| Compound | Space group | Case | Theory | Remark | Calculated Eg [eV] |
|---|---|---|---|---|---|
| (100)-oriented NbW4Mo surface | Cmm2 | 9.5 Å film | HSE06 | - | 0.00 |
| (100)-oriented MgNi2P2 surface | I4/mmm | 5.7 Å film | r2SCAN | - | 0.00 |
| (110)-oriented Hf2RuRh surface | P4/mmm | 9.1 Å film | HSE06 | - | 0.00 |
| Bi2O2S | Pnnm | - | HSE06 | - | 1.58 |
| Au5Cu | - | (100) thin film, about 10 Å thick, with Zn for the outermost Au | HSE06 | - | 0.00 |
| HfZrCuSi4 | - | (001) film, about 7 Å thick (on the ordered crystal's own axes), with Au for the outermost Cu | r2SCAN | - | 0.00 |
| Hf2ZrMo3N6 | P-62m | (10-10) surface, 8.8 Å film | vdW-DF-C09 | - | 0.00 |
| FeGeOSe | Pca21 | - | HSEsol | not the ground state | 1.35 |
| SrSnS2 | Cm | (010) surface, 5.9 Å film | GW (G0W0@PBE) | - | 3.22 |
| (110)-oriented TiVAl2 surface | P4/mmm | 3.8 Å film | PBEsol+SOC | - | 0.00 |
| Ti4CuNiAl6 | P-3m1 | - | r2SCAN | - | 0.00 |
| (100)-oriented MgLa2SiO6 surface | I4/m | 8.0 Å film | HSE06 | - | 5.17 |